DFT results

compound; system; method; remark; result
near-interface N vacancy in SiO2/GaN(1-100); 3.4 Å into the GaN from interface 2, at a site bonded to 4 Ga; HISS; "one site in one model; a metastable level in HSE06; the same calculation in HSE06 missed its lab check"; "+3/+2 trap level above the GaN valence band edge 0.97 eV; +2/+1 trap level above the GaN valence band edge 0.87 eV"
H interstitial near the Al2O3/GaN(0001) interface; 1.3 Å into the GaN from interface 1, the Ga face, (0001), of GaN against Al2O3, bonded to 1 N at charge +1, bonded to 1 Ga at charge -1; r2SCAN; "one site in one model; its depth differs with its charge; the same calculation in HSE06 missed its lab check"; +1/-1 trap level above the GaN valence band edge 1.94 eV
•Ga≡N3 defect near the interface of Si3N4 on polar-face GaN; 0.6 Å into the GaN from interface 1, the Ga face, (0001), of GaN against Si3N4; HSE06; "one site in one model; this method failed its lab check on Si and SiC"; "+1/0 trap level above the GaN valence band edge 2.56 eV; trap level (+1/0) below EC of GaN 0.65 eV; (+1/0) charge transition level above the VBM of amorphous Si3N4 2.02 eV; EC − Et (+1/0, a-Si3N4) 2.42 eV; 0/-1 trap level above the GaN valence band edge 3.11 eV; trap level (0/-1) below EC of GaN 0.10 eV"